Simulation summary

r2SCAN-D4//ωB97X-D3(BJ) run on gas-phase dissociative ionization e⁻ + GaMe(NMe2)2 → Ga(NMe2)2 + CH3⁺ + 2 e⁻ (remark: not checked against measurements) finished: 0 K thermochemical threshold energy = 13.13 eV
rev-vdW-DF2//r2SCAN+rVV10 run on bare Cu(111), reaction [C4H9S]* + Ru(dmbd)(CO)3 → [C4H9S]Ru(dmbd)(CO)2* + CO (Ru(dmbd)(CO)3 = tricarbonyl(2,3-dimethylbutadiene)ruthenium) at a full inhibitor layer of butanethiol (bound by BuSH → C4H9S* + ½ H2; 6.1 per nm²), 1.48 nm² cell (remark: not checked against measurements; from a constrained structure, not a true saddle) finished: apparent activation energy relative to the separated reactants = 7.34 eV, E_TS − E_IS, with the adsorbed state as initial state (IS) = 7.72 eV
DD-r2SCAN + one-dimensional multiphonon theory with HSE06 coupling run on monoclinic ZrO₂ [P2₁/c], Si-on-Zr substitution (Si_Zr), net spin 0 μB at charge 0 and 1 μB at charge -1, in a metastable form at charge -1 (remark: from an extrapolated curve; near or past the s-wave limit, so it only shows fast capture; such values missed their lab check badly, and real capture can be far faster) finished: direct non-radiative multiphonon capture cross-section for electrons at 300 K, defect initially in charge state 0 = 3.2e-14 cm²
LC-ωPBE-D3(BJ)/SMD//B3LYP-D4 with no outer waters run on aqueous conversion of [Mn(C2H3N3)(H2O)5]²⁺ (octahedral, sextet, ligand bound by 1 ring N, protonated at ring N) to [Mn(C2H3N3)(H2O)4]²⁺ (trigonal bipyramidal, sextet, ligand bound by 1 ring N, protonated at ring N), balanced by liquid water; ligand, in any protonation state: 1,2,4-triazole (remark: not checked against measurements) finished: Gibbs energy change under standard-state conditions at 25 °C = 11.8 kJ mol⁻¹
binary-encounter-Bethe (BEB) theory on Hartree-Fock orbitals with an ωB97M-V threshold run on gaseous Ru(O2CH), name: (formato)ruthenium (remark: not checked against measurements; Hartree-Fock's electronic state may differ from DFT's) finished: maximum of the total ionization cross section σ_ion(E) for electron collisions = 10.7 Å², electron energy at the peak of the ionisation cross section = 86 eV
rev-vdW-DF2//r2SCAN+rVV10 run on H-terminated GaN(0001̄) apart from the reaction site, reaction CH3* → CH3(g) (desorption of a radical) at a surface N atom, H on three top atoms in four, a neighbouring N bears H, 1.05 nm² cell (remark: not checked against measurements) finished: E_des = 3.86 eV
ωB97X-D3(BJ) run on transition state for the gas-phase abstraction reaction Al(CH₃)₃ + H → Al(CH₂)(CH₃)₂ + H₂, doublet path finished: breaking C–H bond length = 1.34 angstrom, MBO(C–H) for the breaking bond = 0.49, incipient H–H bond length = 0.97 angstrom, MBO(H–H) for the bond being formed = 0.45
r2SCAN run on vacant O site near the boundary between non-crystalline HfO₂ and non-crystalline InGaZnO₄, 2.4 Å into the amorphous InGaZnO4 from interface 1, total charge +1, reaction: H in the O vacancy → the vacancy + H on a nearby anion (remark: one path at one site in one model; not checked against measurements) finished: forward reaction barrier = 1.15 eV
PBE0-D3(BJ)//ωB97X-D3(BJ) run on gas-phase ion-pair formation e⁻ + InH2(NEtMe) → InH(NEtMe)⁺ + H⁻ + e⁻ (remark: not checked against measurements) finished: 0 K thermochemical threshold energy = 8.55 eV
HSE06+rVV10 on r2SCAN+rVV10 geometries run on one Ni atom on unsupported 1T-PtSe₂ monolayer with one missing Pt atom (remark: the same calculation in r2SCAN+rVV10 missed its lab check) finished: saddle-point energy for permeation relative to the free atom = -2.77 eV
TASK run on YPd₂Si₂ [I4/mmm] (remark: not checked against measurements) finished: G/A (ballistic) across (001) = 0.819 ×10¹⁵ S/m², G/A (ballistic) across (100) = 0.560 ×10¹⁵ S/m², G/A (ballistic) across (110) = 0.542 ×10¹⁵ S/m², G/A (ballistic) across (101) = 0.620 ×10¹⁵ S/m², G/A (ballistic) across (111) = 0.565 ×10¹⁵ S/m², orientation-averaged ballistic conductance per unit area = 0.663 ×10¹⁵ S/m²
r2SCAN run on Al-site Cl at the commensurate RuAl(110)/TiN(111) heterointerface, Ti-terminated on the TiN side, on the most strongly compressed Al site, 1.64 nm²/solute, 13:21 matched surface cells, rotated 11.3°, TiN strained by 1.7%/-1.2% (remark: not checked against measurements; an idealized interface, with no sites tried inside the TiN) finished: ΔE_seg from a substitutional site in bulk RuAl (negative = attractive) = -0.26 eV
r2SCAN+rVV10 run on (101)-oriented α-cristobalite SiO₂ with a single-silanol surface concentration of 4.9 × 10¹⁴ cm⁻², C atom (in C4H9Cl2HfO; bonded to 3 H and C; one of 3 alike) of the adsorbed product of the step O-HfCl3* + tBuOH → O-HfCl2(OtBu)* + HCl (earlier: HfCl4 binds at O-H and loses Cl as HCl), coverage 0.61 per nm² (remark: the product may have lower forms) finished: C–H bond length = 1.09 angstrom, length of the C–C bond = 1.52 angstrom, height z (z = 0 at the top heavy atom of the adsorbate-free surface) = 3.0 angstrom
r2SCAN+rVV10 run on Ir_4/O-TiN(111) (full O layer on the next N sites) (remark: an idealized termination; this method missed its lab check; reactions weren't searched for, so a lower one may exist) finished: energy of the surface-bond-breaking configuration relative to the lowest-energy intact configuration = -0.03 eV
ωB97M-V//ωB97X-D3(BJ) run on gaseous TeF⁺, triplet, cation of: tellurium monofluoride (remark: the singlet is spin-contaminated, so the true gap is probably about twice this) finished: singlet–triplet electronic energy gap (E_S − E_T) = 0.32 eV
DD-PBE0 on HSE06 geometries run on baddeleyite-type HfO₂, Mo-on-Hf substitution (Mo_Hf), charge -1, spin 3/2, about C1 symmetry, nucleus: Hf with 7 O at 2.05 to 2.24 Å, 3.16 Å from the atom with the most spin finished: spin-up minus spin-down electron count in the atom's Voronoi cell = 0.003 electrons
LAK on r2SCAN geometries run on am-In₂O₃, O atom (of a hydroxyl; neighbours In at 2.14 Å (which has 5 O), In at 2.25 Å (6 O); H at 0.989 Å; 0.99 Å from the defect) at interstitial H (charge +1; as a hydroxyl; nearest metals In at 2.7 Å, In at 2.7 Å, In at 2.8 Å, In at 3.1 Å and In at 3.3 Å) (remark: such values missed their lab check; a learned potential made the glass; includes a lasting rearrangement of the glass) finished: ¹⁷O QCC (C_Q) = -5.19 MHz, EFG asymmetry parameter η = 0.65
harmonic transition-state theory on optB88-vdW//rev-vdW-DF2 run on reaction CHC(C)O* + O* → CC(C)O* + OH* on the Mo(111) surface (remark: the same calculation in rev-vdW-DF2 missed its lab check on barriers) finished: base-10 logarithm of the per-site forward rate constant in s⁻¹ at 200 °C and unit coverages = -5.2, base-10 logarithm of the per-site forward rate constant in s⁻¹ at 300 °C and unit coverages = -1.9, base-10 logarithm of the per-site forward rate constant in s⁻¹ at 400 °C and unit coverages = 0.3, log10 of the site-normalized backward rate constant in s⁻¹ at unit coverages, 300 °C = 6.5
scalar-relativistic r2SCAN run on an isolated pair of neutral P and Sn atoms, lowest electronic state found, classical scattering by the repulsive part of the potential, Sn striking P at rest, by laboratory energy (remark: not checked against measurements) finished: nuclear stopping cross section at 483 eV = 636 eV Å², nuclear stopping cross section at 1450 eV = 1150 eV Å², nuclear stopping cross section at 4833 eV = 2020 eV Å², nuclear stopping cross section at 14498 eV = 2890 eV Å²
r2SCAN+rVV10//rev-vdW-DF2 run on reaction Ir(EtCp)(cod)* → Ir(cyclo[C(CHCH3)CHCHCHCH])(cod)* + H* on Ir(211), cod: 1,5-cyclooctadiene (remark: the same calculation in rev-vdW-DF2 missed its lab check) finished: E_a from the adsorbed reactant = 0.70 eV, TS energy vs. gas-phase reactant = -4.44 eV
LAK on r2SCAN geometries run on am-InGaZnO₄, Ga atom (bonded to 4 O; 2.57 Å from the defect) at an O vacancy (charge +2; the missing O was bonded to 2 In and 1 Ga; nearest metals Ga at 2.1 Å, In at 2.5 Å, In at 2.5 Å, Ga at 2.6 Å and Ga at 3.3 Å) (remark: such values missed their lab check; a learned potential made the glass) finished: C_Q (e²qQ/h) of ⁷¹Ga = 12.8 MHz
CCSD(T)//ωB97X-D3(BJ) run on gaseous Ga(allyl)Me2, name: (allyl)dimethylgallium (remark: not checked against measurements) finished: ionisation energy (vertical) = 8.53 eV, IP_ad = 7.65 eV, electron affinity (adiabatic) = 0.13 eV, vertical detachment energy (VDE) of the anion = 0.85 eV
r2SCAN ΔSCF on r2SCAN+rVV10 geometries run on pristine p(2×2)-reconstructed Si(100) with buckled dimers, C atom (in C2H6ClSi; bonded to 3 H and Si; one of 2 alike) of reacted SiMe2Cl2 (split into C2H6ClSi (on Si) and Cl (on Si)), coverage 0.85 per nm² (remark: its lab check passed, but had no case like this; other products may be lower) finished: BE(C 1s) relative to E_vac of the surface prior to adsorption (single-line experimental calibration) = 289.27 eV
r2SCAN+rVV10 on r2SCAN geometries run on interstitial Li atom in organosilicate glass (SiCOH) with 25% CH₂ bridges, Fermi level at mid-gap (remark: not checked against measurements; the glass is a bond-switching model) finished: preferred charge state = 1 e